Within GFN1-xTB (tight binding), an O-for-N substitution (site 3 of 16) in ordered Si<sub>2.25</sub>Ge<sub>0.75</sub>N<sub>4</sub> (P1, #1) (1 in 16) is found to have a calculated gap between filled and empty levels of 0.000 eV.
Within rSCAN, a 2D sheet of zinc indium sulfide ZnIn<sub>2</sub>S<sub>4</sub> is found to have a calculated gap between filled and empty levels of 0.027 eV.
Within GGA-PBEsol, an O-for-N substitution (site 2 of 3) in yttrium scandium nitride YSc<sub>4</sub>N<sub>5</sub> (R-3m, #166) (1 in 15) is found to have a calculated gap between filled and empty levels of 0.000 eV.
Within GGA-PBE, a neutral Ba vacancy defect in barium manganese molybdenum oxide Ba<sub>2</sub>MnMoO<sub>6</sub> (I4/mmm, #139) (30-atom cell) is found to have a calculated gap between filled and empty levels of 0.000 eV.
Within MS2, a P-for-S substitution in ordered PbS<sub>0.5</sub>Se<sub>0.5</sub> (R-3m, #166) (25% P) is found to have a calculated gap between filled and empty levels of 0.000 eV.
Within LDA, a neutral Mo vacancy defect in 2H-MoSe<sub>2</sub> (24-atom cell) is found to have a calculated gap between filled and empty levels of 0.000 eV.
Within HSE06@PBE, neutral interstitial Hg in cinnabar-type HgO (24-atom cell) is found to have a calculated gap between filled and empty levels of 0.587 eV.
InAlPSb (P-4m2, #115) was studied in LDA, where its calculated gap between filled and empty levels equals 0.081 eV.